An Ar interstitial in monoclinic GaAl7N8 (Cm) (atomically ordered alloy) was studied in r²SCAN (remark: this charge state isn't settled), where its Bader charge of the Ar atom (defect charge -2) equals -0.20 e.
Within r²SCAN, an Ar interstitial in cubic Sc2O3 (Ia-3) (remark: this charge state isn't settled) is found to have a Bader charge of the Ar atom (defect charge -2) of -0.05 e.